According to RPBE+D3, the (11-20) surface plane of InGaNAs (P3m1, #156) (thickness t = 5.6 Å) has a calculated energy band gap of 0.30 eV.
At the GGA-PBE level, Al3BP4 (P-43m) shows a calculated energy band gap of 1.04 eV.